Computed values

| Compound | Space group | Case | Method | Remark | Result |
|---|---|---|---|---|---|
| W$_{3}$MoSi$_{8}$ | Cmmm | - | PBE | doubtful: the average over energy may be far from the value at the Fermi level itself, and can even change the other way | density of states within about 0.4 eV of the Fermi energy 0.130 states/eV per atom |
| In$_{4}$Al$_{2}$Sb$_{2}$PN$_{3}$ | Pm | - | PBEsol | doubtful | density of states within about 0.4 eV of the Fermi energy 0.148 states/eV per atom |
| TaNbN$_{2}$ | P3m1 | 5 GPa | LDA | - | density of states within about 0.4 eV of the Fermi energy 0.308 states/eV per atom |
| In$_{2}$Al$_{4}$N$_{5}$P | P3m1 | under biaxial strain of -0.5% in the (0001) plane | PBEsol | - | density of states within about 0.4 eV of the Fermi energy 0.047 states/eV per atom; strain-induced change in total energy 0.630 meV/atom; average in-plane stress (tensile positive) -1.326 GPa |
| Cr4AlN3 | P63/mmc | - | PBEsol | - | density of states within about 0.4 eV of the Fermi energy 0.940 states/eV per atom; spin polarization near the Fermi level 35.34 %; largest local spin magnetic moment μ$_{spin}$ 2.110 Bohr magnetons |
| Sn$_{2}$Re$_{2}$S$_{7}$Se | P3m1 | under biaxial strain of -1% in the (0001) plane | vdW-DF-C09 | - | density of states within about 0.4 eV of the Fermi energy 0.379 states/eV per atom |
| NbZrTi$_{2}$O$_{8}$ | I$\bar{4}$m2 | - | r²SCAN | - | density of states within about 0.4 eV of the Fermi energy 0.118 states/eV per atom; spin polarization near the Fermi level 45.56 %; largest local spin magnetic moment μ$_{spin}$ 0.652 Bohr magnetons |
| Ti$_{3}$W$_{2}$Al$_{11}$ | P4mm | - | LDA | - | density of states within about 0.4 eV of the Fermi energy 0.418 states/eV per atom |
| NbSiC$_{2}$ | Pm | - | r²SCAN | - | density of states within about 0.4 eV of the Fermi energy 0.367 states/eV per atom |
| CoPtAl$_{2}$ | P2/m | [100]–[010] shear strain: +0.75% | PBEsol | - | density of states within about 0.4 eV of the Fermi energy 0.429 states/eV per atom; strain-induced change in total energy 0.263 meV/atom; shear stress σ$_{s}$ 0.871 GPa |
| Ge5S4Se6 | P-3m1 | +2.4% biaxial strain in the (0001) plane | rev-vdW-DF2 | - | density of states within about 0.4 eV of the Fermi energy 0.280 states/eV per atom; strain-induced change in total energy 10.47 meV/atom; average in-plane stress (tensile positive) 3.005 GPa |
| TiTaSi2 | Pm | at 7.5 GPa | PBEsol | - | density of states within about 0.4 eV of the Fermi energy 0.527 states/eV per atom |